DLPNO-CCSD(T)/CBS//B3LYP-D4 plus ωB97M-V/SMD solvation predicts that Si(CH3)(OH)2–OSiH3 + OH⁻(aq) (Si–O cleavage, low-k SiCOH cluster model) (3 further explicit waters, etchant at 1 mol/L, associative path) (remark: this method missed its lab check; the change with temperature is unreliable) has a log10(k_Eyring/s⁻¹) per bond at 80 °C with 1 mol/L etchant of 2.7.
ωB97M-V/C-PCM//B3LYP-D4 gives aqueous-phase Ge–H bond breaking by the OH⁻ ion in GeH(GeH3)F-H (a molecular model of germanium) (3 further explicit waters, etchant at 1 mol/L, associative path) (remark: this method missed its lab check; the change with temperature is unreliable; rough, as its top isn't a saddle; ωB97M-V's barriers for Ge and SiGe are far above those from measured etch rates) a log10(k_Eyring/s⁻¹) per bond at 80 °C with 1 mol/L etchant of -1.9.
r²SCAN-D4/SMD//B3LYP-D4 predicts that the aqueous cleavage of the Si-O bond of Si(OH)2-O in the ring Si(OH)2O(SiH2O) (a cluster model of strained SiO2) by F⁻ (3 further explicit waters, etchant at 1 mol/L, associative path) (remark: this method missed its lab check; the change with temperature is unreliable) has a log10(k_Eyring/s⁻¹) per bond at 80 °C with 1 mol/L etchant of 8.8.
PBE0-D3(BJ)/SMD//B3LYP-D4 predicts that aqueous Si-N bond rupture in the Si(OSiH3)2(OH)-NHSiH3 cluster model of Si oxynitride with F⁻ as the etching species (3 further explicit waters, etchant at 1 mol/L, associative path) (remark: this method missed its lab check; the change with temperature is unreliable; ωB97M-V's Si-N barriers are far below those from measured etch rates) has a log10(k_Eyring/s⁻¹) per bond at 80 °C with 1 mol/L etchant of 1.4.
ωB97M-V/C-PCM//B3LYP-D4 predicts that MoO2(OH)–OMoO2OH + H2O (aqueous Mo–O cleavage, MoO3 cluster model) (3 further explicit waters, in pure water, hydrolysis) (remark: this method missed its lab check; the change with temperature is unreliable; rough, as its top isn't a saddle; the metal has fewer neighbors than in many solids, so may react far more easily than its film; the metal may hold too few waters; ωB97M-V's barriers on metals are below measured ones; forms with a further bridge, which can be much lower, were left out) has a log10 k (Eyring, per bond, k in s⁻¹, 80 °C, pure water) of 6.1 and a log10 k (Eyring, per bond, k in s⁻¹, 160 °C, pure water) of 5.4.
ωB97M-V/C-PCM//B3LYP-D4 predicts that the aqueous cleavage of the Si-O bond of Si(OH)3-OH by HO2⁻ (keeping its O-O bond) (3 further explicit waters, etchant at 1 mol/L, associative path) (remark: this method missed its lab check; the change with temperature is unreliable) has a log10(k_Eyring/s⁻¹) per bond at 80 °C with 1 mol/L etchant of 3.8.
ωB97M-V/C-PCM//B3LYP-D4 gives the aqueous cleavage of the Sn-O bond of Sn(OH)3-OSn(OH)2CH3 (a cluster model of a tin-oxo resist) by water (3 further explicit waters, in pure water, hydrolysis) (remark: this method missed its lab check; the change with temperature is unreliable; the metal has fewer neighbors than in many solids, so may react far more easily than its film; the metal may hold too few waters; ωB97M-V's barriers on metals are below measured ones; forms with a further bridge, which can be much lower, were left out) a log10 k (Eyring, per bond, k in s⁻¹, 80 °C, pure water) of 6.8 and a log10 k (Eyring, per bond, k in s⁻¹, 160 °C, pure water) of 7.9.
PBE0-D3(BJ)/SMD//B3LYP-D4 gives Si–O bond hydrolysis of the low-k SiCOH model cluster Si(CH3)(OH)2-OSi(OH)3 in liquid water (3 further explicit waters, in pure water, associative path) (remark: this method missed its lab check; the change with temperature is unreliable) a log10 k (Eyring, per bond, k in s⁻¹, 80 °C, pure water) of -3.2 and a log10 k (Eyring, per bond, k in s⁻¹, 160 °C, pure water) of -2.2.
PBE0-D3(BJ)/SMD//B3LYP-D4 predicts that the rupture of the Si–Si bond in Si(OH)3-SiH3 (a cluster representing silicon) by hydrolysis in aqueous medium with HF as promoter (3 further explicit waters, etchant at 1 mol/L, associative path) (remark: this method missed its lab check; the change with temperature is unreliable) has a log10(k_Eyring/s⁻¹) per bond at 80 °C with 1 mol/L etchant of -3.9.
r²SCAN-D4/SMD//B3LYP-D4 predicts that the breaking of the Si–N bond of Si(OH)2-NH by a water molecule with the aid of H3PO4 in aqueous medium (silicon nitride modeled as the ring cluster Si(OH)2NH(SiH2NH)) (3 further explicit waters, etchant at 1 mol/L, associative path) (remark: this method missed its lab check; the change with temperature is unreliable; ωB97M-V's Si-N barriers are far below those from measured etch rates) has a log10(k_Eyring/s⁻¹) per bond at 80 °C with 1 mol/L etchant of 9.8 and a log10(k_Eyring/s⁻¹) per bond at 160 °C with 1 mol/L etchant of 8.6.
LC-ωPBE-D3(BJ)/SMD//B3LYP-D4 gives Nb–N bond cleavage in NbO(OH)2-NHNbO(OH)2 (a cluster model of an oxidized niobium nitride surface) by HF in aqueous solution (3 further explicit waters, etchant at 1 mol/L, a path on which the metal first binds the new group) (remark: this method missed its lab check; the change with temperature is unreliable; the metal has fewer neighbors than in many solids, so may react far more easily than its film; the metal may hold too few waters; ωB97M-V's barriers on metals are below measured ones; forms with a further bridge, which can be much lower, were left out) a log10(k_Eyring/s⁻¹) per bond at 80 °C with 1 mol/L etchant of 6.4.
PBE0-D3(BJ)/SMD//B3LYP-D4 predicts that the aqueous cleavage of the In-O bond of In(OH)2(H2O)-OIn(OH)2(H2O) (a cluster model of In2O3) by F⁻ (3 further explicit waters, etchant at 1 mol/L, a path on which the metal first binds the new group) (remark: this method missed its lab check; the change with temperature is unreliable; the metal has fewer neighbors than in many solids, so may react far more easily than its film; the metal may hold too few waters; ωB97M-V's barriers on metals are below measured ones; forms with a further bridge, which can be much lower, were left out) has a log10(k_Eyring/s⁻¹) per bond at 80 °C with 1 mol/L etchant of 8.2.
PBE0-D3(BJ)/SMD//B3LYP-D4 gives the aqueous cleavage of the Si-O bond of SiF3-OAs(OH)2 (a cluster model of arsenic-doped oxide) by acid hydrolysis with H3O⁺ (3 further explicit waters, etchant at 1 mol/L, associative path) (remark: this method missed its lab check; the change with temperature is unreliable; probably too high, as the hydronium must stay beside the bond) a log10(k_Eyring/s⁻¹) per bond at 80 °C with 1 mol/L etchant of 3.3 and a log10(k_Eyring/s⁻¹) per bond at 160 °C with 1 mol/L etchant of 2.8.
LC-ωPBE-D3(BJ)/SMD//B3LYP-D4 gives hydrolysis of the Ge–O bond of Ge(OH)3-OSiH3 (a cluster model of SiGe oxide) in aqueous solution (3 further explicit waters, in pure water, associative path) (remark: this method missed its lab check; the change with temperature is unreliable) a log10 k (Eyring, per bond, k in s⁻¹, 80 °C, pure water) of 3.2 and a log10 k (Eyring, per bond, k in s⁻¹, 160 °C, pure water) of 3.1.
r²SCAN-D4/SMD//B3LYP-D4 predicts that acid hydrolysis of the In–O bond in the In2O3 cluster model In(OH)2(H2O)-OIn(OH)2(H2O) by aqueous H3O⁺ (3 further explicit waters, etchant at 1 mol/L, hydrolysis) (remark: this method missed its lab check; the change with temperature is unreliable; the metal has fewer neighbors than in many solids, so may react far more easily than its film; the metal may hold too few waters; ωB97M-V's barriers on metals are below measured ones; forms with a further bridge, which can be much lower, were left out) has a log10(k_Eyring/s⁻¹) per bond at 80 °C with 1 mol/L etchant of 5.7 and a log10(k_Eyring/s⁻¹) per bond at 160 °C with 1 mol/L etchant of 6.9.
ωB97M-V/C-PCM//B3LYP-D4 predicts that the aqueous cleavage of the Si-O bond of Si(CH3)3-OSi(OH)3 (a cluster model of a silylated oxide or low-k film) by H3PO4 with H3O⁺ (3 further explicit waters, etchant at 1 mol/L, its parts already together, direct path with no adduct) (remark: this method missed its lab check; the change with temperature is unreliable) has a log10 of the per-bond transition state theory rate in s⁻¹ at 80 °C with 1 M preformed etchant complex of -3.0 and a log10 of the per-bond transition state theory rate in s⁻¹ at 160 °C with 1 M preformed etchant complex of -1.9.
PBE0-D3(BJ)/SMD//B3LYP-D4 gives the aqueous SiH2F-H + OH⁻ reaction (Si-H bond broken) (3 further explicit waters, etchant at 1 mol/L, associative path) (remark: this method missed its lab check; the change with temperature is unreliable) a log10(k_Eyring/s⁻¹) per bond at 80 °C with 1 mol/L etchant of 5.5.
r²SCAN-D4/SMD//B3LYP-D4 predicts that the aqueous Ga(OH)2(H2O)-PH2 + OH⁻ reaction (Ga–P cleavage, GaP cluster model) (3 further explicit waters, etchant at 1 mol/L, hydrolysis) (remark: this method missed its lab check; the change with temperature is unreliable; the metal has fewer neighbors than in many solids, so may react far more easily than its film; the metal may hold too few waters; ωB97M-V's barriers on metals are below measured ones) has a log10(k_Eyring/s⁻¹) per bond at 80 °C with 1 mol/L etchant of 0.0.
ωB97M-V/C-PCM//B3LYP-D4 predicts that HF attack on Si(CH2SiH3)F2-CH2SiH3 (a cluster representing SiC or SiCO) in water leading to Si–C cleavage (3 further explicit waters, etchant at 1 mol/L, associative path) (remark: this method missed its lab check; the change with temperature is unreliable) has a log10(k_Eyring/s⁻¹) per bond at 80 °C with 1 mol/L etchant of -12.9.
PBE0-D3(BJ)/SMD//B3LYP-D4 gives Ge(GeH3)(SiH3)(OH)–SiH3 + H2O (aqueous Ge–Si cleavage, SiGe cluster model) (3 further explicit waters, in pure water, direct path with no adduct) (remark: this method missed its lab check; the change with temperature is unreliable; ωB97M-V's barriers for Ge and SiGe are far above those from measured etch rates) a log10 k (Eyring, per bond, k in s⁻¹, 80 °C, pure water) of -12.4 and a log10 k (Eyring, per bond, k in s⁻¹, 160 °C, pure water) of -9.2.
r²SCAN-D4/SMD//B3LYP-D4 gives F⁻-mediated splitting of Si(OH)3-N(CH3)2 (SiCN model cluster) at its Si–N bond under aqueous conditions (3 further explicit waters, etchant at 1 mol/L, associative path) (remark: this method missed its lab check; the change with temperature is unreliable; ωB97M-V's Si-N barriers are far below those from measured etch rates) a log10(k_Eyring/s⁻¹) per bond at 80 °C with 1 mol/L etchant of 5.3.
ωB97M-V/C-PCM//B3LYP-D4 gives the aqueous cleavage of the Si-N bond of Si(NH2)3-NH2 (a cluster model of silicon nitride) by acid hydrolysis with H3O⁺ (3 further explicit waters, etchant at 1 mol/L, associative path) (remark: this method missed its lab check; the change with temperature is unreliable; ωB97M-V's Si-N barriers are far below those from measured etch rates) a log10(k_Eyring/s⁻¹) per bond at 80 °C with 1 mol/L etchant of 7.8 and a log10(k_Eyring/s⁻¹) per bond at 160 °C with 1 mol/L etchant of 9.0.
PBE0-D3(BJ)/SMD//B3LYP-D4 predicts that the reaction Si(OH)3-OSn(OH)3 + HF + H3O⁺ (aqueous Si–O cleavage, Sn silicate cluster model) (3 further explicit waters, etchant at 1 mol/L, its parts already together, associative path) (remark: this method missed its lab check; the change with temperature is unreliable; the metal has fewer neighbors than in many solids, so may react far more easily than its film; the metal may hold too few waters; forms with a further bridge, which can be much lower, were left out) has a log10 of the per-bond transition state theory rate in s⁻¹ at 80 °C with 1 M preformed etchant complex of 5.3.
PBE0-D3(BJ)/SMD//B3LYP-D4 predicts that F⁻-assisted hydrolysis of the Si–N bond in the silicon nitride cluster model Si(OH)3-NH2 in aqueous solution (3 further explicit waters, etchant at 1 mol/L, associative path) (remark: this method missed its lab check; the change with temperature is unreliable; a lower path may exist; ωB97M-V's Si-N barriers are far below those from measured etch rates) has a log10(k_Eyring/s⁻¹) per bond at 80 °C with 1 mol/L etchant of 2.9.
DLPNO-CCSD(T)/CBS//B3LYP-D4 plus ωB97M-V/SMD solvation predicts that HF attack on Si(OH)3-CH2SiH3 (a cluster representing SiC or SiCO) in water leading to Si–C cleavage (3 further explicit waters, etchant at 1 mol/L, dissociative path) (remark: this method missed its lab check; the change with temperature is unreliable) has a log10(k_Eyring/s⁻¹) per bond at 80 °C with 1 mol/L etchant of -13.2.
PBE0-D3(BJ)/SMD//B3LYP-D4 gives the aqueous cleavage of the Si-As bond of Si(OH)3-AsH2 (a cluster model of arsenic-doped silicon) by HF2⁻ (3 further explicit waters, etchant at 1 mol/L, associative path) (remark: this method missed its lab check; the change with temperature is unreliable) a log10(k_Eyring/s⁻¹) per bond at 80 °C with 1 mol/L etchant of 1.9.
PBE0-D3(BJ)/SMD//B3LYP-D4 gives the Si–Ge oxidation reaction between HO2⁻ and the Si(OH)3–GeH3 molecular cluster model of SiGe in aqueous solution (3 further explicit waters, etchant at 1 mol/L, multistep oxidation) (remark: this method missed its lab check; the change with temperature is unreliable; ωB97M-V's barriers for Ge and SiGe are far above those from measured etch rates) a log10(k_Eyring/s⁻¹) per bond at 80 °C with 1 mol/L etchant of 5.9.
r²SCAN-D4/SMD//B3LYP-D4 gives neutral Si–N hydrolysis of Si(NHSiH3)(NH2)2-NHSiH3 (Si3N4 cluster model) in water (3 further explicit waters, in pure water, associative path) (remark: this method missed its lab check; the change with temperature is unreliable; ωB97M-V's Si-N barriers are far below those from measured etch rates) a log10 k (Eyring, per bond, k in s⁻¹, 80 °C, pure water) of 1.2 and a log10 k (Eyring, per bond, k in s⁻¹, 160 °C, pure water) of 1.8.
ωB97M-V/C-PCM//B3LYP-D4 gives the aqueous cleavage of the B-O bond of [BF3-OH]⁻ by HF (3 further explicit waters, etchant at 1 mol/L, direct path with no adduct) (remark: this method missed its lab check; the change with temperature is unreliable) a log10(k_Eyring/s⁻¹) per bond at 80 °C with 1 mol/L etchant of -4.8.
LC-ωPBE-D3(BJ)/SMD//B3LYP-D4 predicts that the Ge–Si oxidation reaction between HO2⁻ and the GeH2(OH)–SiH3 molecular cluster model of SiGe in aqueous solution (3 further explicit waters, etchant at 1 mol/L, multistep oxidation) (remark: this method missed its lab check; the change with temperature is unreliable; ωB97M-V's barriers for Ge and SiGe are far above those from measured etch rates) has a log10(k_Eyring/s⁻¹) per bond at 80 °C with 1 mol/L etchant of 2.6.
DLPNO-CCSD(T)/CBS//B3LYP-D4 plus ωB97M-V/SMD solvation predicts that the reaction of Si(OH)3-OH with HF in water that breaks the Si-O bond (3 further explicit waters, etchant at 1 mol/L, associative path) (remark: this method missed its lab check; the change with temperature is unreliable) has a log10(k_Eyring/s⁻¹) per bond at 80 °C with 1 mol/L etchant of 0.6.
r²SCAN-D4/SMD//B3LYP-D4 gives the aqueous cleavage of the In-O bond of In(OH)2(H2O)-OSn(OH)3 (a cluster model of an oxide of In, Ga, Zn or Sn, such as IGZO or ITO) by F⁻ (3 further explicit waters, etchant at 1 mol/L, a path on which the metal first binds the new group) (remark: this method missed its lab check; the change with temperature is unreliable; the metal has fewer neighbors than in many solids, so may react far more easily than its film; the metal may hold too few waters; ωB97M-V's barriers on metals are below measured ones; forms with a further bridge, which can be much lower, were left out) a log10(k_Eyring/s⁻¹) per bond at 80 °C with 1 mol/L etchant of 7.9.